Calculated properties

When SnZnNa2Se4 (I-42m, #121) (pressurized to 1 GPa) is calculated with HSE06, the relative change in volume ΔV/V_0 is -3.434 %.
We ran r²SCAN on Pd9ScMg2 (R-3m, #166) (pressurized to 12 GPa) and found that its relative change in volume ΔV/V_0 is -6.860 %.
When Fe2CaC2 (I4/mmm, #139) (pressurized to 6 GPa) is calculated with r²SCAN, the relative change in volume ΔV/V_0 is -4.229 %.
We ran r2SCAN+rVV10 on HfSTe (R-3m, #166) (pressurized to 2 GPa) and found that its relative change in volume ΔV/V_0 is -5.506 %.
We ran r²SCAN on Si5CSn4 (R3m) (at 3 GPa) and found that its relative change in volume ΔV/V_0 is -3.646 %.
When Hf3Sr4O10 (I4/mmm, #139) (pressurized to 10 GPa) is calculated with r²SCAN, the relative change in volume ΔV/V_0 is -5.475 %.
We ran r²SCAN on InCuSc2O5 (P3m1, #156) (pressurized to 3 GPa) and found that its relative change in volume ΔV/V_0 is -4.545 %.
We ran HSE06 on Al4SiC4 (P63mc, #186) (pressurized to 3 GPa) and found that its relative change in volume ΔV/V_0 is -1.582 %.
We ran r²SCAN on Ag3RbI6 (Cmmm, #65) (pressurized to 6 GPa) and found that its relative change in volume ΔV/V_0 is -18.13 %.
We ran PBEsol on Zn2CaO3 (P3m1, #156) (pressurized to 12 GPa) and found that its relative change in volume ΔV/V_0 is -8.444 %.
When ReMoTiS6 (P3m1, #156) (pressurized to 1 GPa) is calculated with r2SCAN+rVV10, the relative change in volume ΔV/V_0 is -2.165 %.
When Hg3SeTe2 (I-4m2, #119) (pressurized to 4 GPa) is calculated with PBEsol, the relative change in volume ΔV/V_0 is -7.089 %.
When SrPtGa2Si (I4mm) (at 10 GPa) is calculated with r²SCAN, the relative change in volume ΔV/V_0 is -9.007 %.
When GaZr4B (P4/mcc, #124) (pressurized to 5 GPa) is calculated with r²SCAN, the relative change in volume ΔV/V_0 is -3.810 %.
When Pb4Fe3O8Cl (P4/mmm) (at 3 GPa) is calculated with r²SCAN, the relative change in volume ΔV/V_0 is -2.969 %.
When CaInSn (P63/mmc) (at 1 GPa) is calculated with r²SCAN, the relative change in volume ΔV/V_0 is -2.254 %.
When Ba2Al2O5 (P4/mmm) (at 10 GPa) is calculated with HSE06, the relative change in volume ΔV/V_0 is -5.972 %.
We ran r²SCAN on Ga5N2PSb2 (R3m) (at 5 GPa) and found that its relative change in volume ΔV/V_0 is -5.568 %.
We ran r²SCAN on Y5LiIn4 (P4/mmm) (at 4 GPa) and found that its relative change in volume ΔV/V_0 is -6.207 %.
When Zn5MgS4Se2 (P3m1, #156) (pressurized to 4 GPa) is calculated with HSE06, the relative change in volume ΔV/V_0 is -5.380 %.
We ran HSE06 on HgCu2SiS4 (I-42m, #121) (pressurized to 2 GPa) and found that its relative change in volume ΔV/V_0 is -2.476 %.
When Pd12Mn3Mo (P4/mmm, #123) (pressurized to 1.5 GPa) is calculated with PBEsol, the relative change in volume ΔV/V_0 is -0.750 %.
We ran r²SCAN on Co6MoTi (P-6m2, #187) (pressurized to 16 GPa) and found that its relative change in volume ΔV/V_0 is -5.239 %.
We ran r²SCAN on SnPbAg2O4 (P-6m2, #187) (pressurized to 12 GPa) and found that its relative change in volume ΔV/V_0 is -9.571 %.
When C28H22O2S4 (P21/c, #14) (pressurized to 1 GPa) is calculated with r2SCAN+D3(BJ) (remark: doubtful: two programs disagree under rVV10), the relative change in volume ΔV/V_0 is -6.664 %.
When Mo4Ti3 (I4/mmm, #139) (pressurized to 10 GPa) is calculated with r²SCAN, the relative change in volume ΔV/V_0 is -4.912 %.
We ran r2SCAN+D3(BJ) on C6H10O3 (P32, #145) (pressurized to 2 GPa) (remark: doubtful: two programs disagree under rVV10) and found that its relative change in volume ΔV/V_0 is -10.56 %.
When Pb7STe6 (R-3m, #166) (pressurized to 2 GPa) is calculated with r²SCAN, the relative change in volume ΔV/V_0 is -4.072 %.
We ran HSE06+D3 on bromoform (CHBr3) (P63) (at 8 GPa) and found that its relative change in volume ΔV/V_0 is -33.64 %.
We ran HSE06+D3 on carbon dioxide (P42/mnm, #136) (pressurized to 2 GPa) (remark: doubtful: two programs disagree under rVV10) and found that its relative change in volume ΔV/V_0 is -14.93 %.
When Na2CuSnCl6 (R3) (at 1 GPa) is calculated with r²SCAN, the relative change in volume ΔV/V_0 is -2.675 %.
When epsilon-niobium(III) nitride (pressurized to 6 GPa) is calculated with r²SCAN, the relative change in volume ΔV/V_0 is -1.817 %.